{"formula": "a-Ga2O3", "case": "Ga atom (bonded to 5 O; 3.95 Å from the defect) at interstitial H (charge +1; as a hydroxyl; nearest metals Ga at 2.4 Å, Ga at 2.4 Å, Ga at 2.7 Å, Ga at 2.7 Å and Ga at 2.7 Å)", "xc": "r2SCAN", "remark": "such values missed their lab check; a learned potential made the glass", "⁷¹Ga quadrupolar coupling constant C_Q [MHz]": 11.8, "asymmetry parameter η of the electric field gradient tensor": 0.42}
{"formula": "short-circuited CoSi2(110)/wurtzite AlN(0001)/CoSi2(110) capacitor", "case": "t = 8 cation planes, CoSi2 (C1, fluorite) strained to film, abrupt, single-domain", "xc": "r²SCAN+rVV10", "remark": "not checked against measurements", "principal strain ε_min of the electrode constrained to the film lattice (negative if compressive) [%]": 1.2, "maximum principal strain of the electrode matched to the film (tensile positive) [%]": 3.3}
{"formula": "tetragonal P42/nmc HfO2 with Gd substituting 3.12% of the cation sites and F substituting 1.56% of the anion sites", "case": "cell and ions relaxed to zero stress, single Hf31GdO63F SQS cell", "xc": "r²SCAN+rVV10", "effective coordination number around Gd": 7.6, "mean bond length at Gd sites [Å]": 2.305, "effective coordination number around Hf": 6.5, "mean bond length at Hf sites [Å]": 2.137, "effective coordination number around O": 3.3, "mean bond length at O sites [Å]": 2.140}
{"formula": "dissociation of adsorbed SiBrI3 into SiI3* and Br* on Si-terminated C54 TiSi2(111)", "xc": "harmonic transition-state theory on optB88-vdW//rev-vdW-DF2", "remark": "the same calculation in rev-vdW-DF2 missed its lab check on barriers; only an estimate, as no saddle converged", "log10(kf/s⁻¹) at 200 °C": 10.2, "log10(kf/s⁻¹) at 300 °C": 10.6, "log10(kf/s⁻¹) at 400 °C": 10.9, "log₁₀(k_−1/s⁻¹), reverse step, per site with θ = 1 for each reacting adsorbate, T = 300 °C": 1.0, "base-10 logarithm of the reactive sticking coefficient at 300 °C": -0.2}
{"formula": "hydrogen-terminated Si(001)-2×1 surface, in-plane strain +1.5% (positive = tensile)", "case": "reaction H* + H* → H2(g) (recombinative desorption) with one atom from each of two neighbouring top atoms that aren't dimerised (SiH-H and SiH-H), periodic surface cell, 2.44 nm²", "xc": "HSE06-D3(BJ)//r²SCAN+rVV10", "remark": "not checked against measurements", "reaction energy to the separated products [eV]": 0.25, "reaction energy to the adsorbed products, before desorption [eV]": 0.22, "energy required to desorb the gaseous product [eV]": 0.03}
{"formula": "NiAl", "sg": "Pm-3m", "case": "under uniaxial compression along [100], all other stress components relaxed", "xc": "RPBE", "remark": "past the first instability in r2SCAN", "compressive Cauchy stress at a compressive strain of 24% [GPa]": 113.7, "compressive Cauchy stress at a compressive strain of 26% [GPa]": 138.3, "compressive Cauchy stress at a compressive strain of 28% [GPa]": 163.0, "compressive Cauchy stress at a compressive strain of 30% [GPa]": 189.1}
{"formula": "a-InGaZnO (In:Ga:Zn = 3:2:1)", "case": "Ga atom (bonded to 4 O at 1.81 to 1.94 Å), defect-free, melt-quenched sample 2", "xc": "r²SCAN with semicore states", "remark": "such values missed their lab check; a learned potential made the glass", "⁷¹Ga quadrupolar coupling constant C_Q [MHz]": 28.4}
{"formula": "isolated neutral I–Au atom pair", "case": "lowest state found, impact parameter b = 0, vs. Ecm", "xc": "scalar-relativistic CCSD(T)", "remark": "not checked against measurements", "internuclear separation at closest approach for E = 1 eV [Å]": 1.997, "internuclear separation at closest approach for E = 3 eV [Å]": 1.915, "internuclear separation at closest approach for E = 10 eV [Å]": 1.752, "internuclear separation at closest approach for E = 30 eV [Å]": 1.542, "internuclear separation at closest approach for E = 100 eV [Å]": 1.279, "internuclear separation at closest approach for E = 300 eV [Å]": 1.036}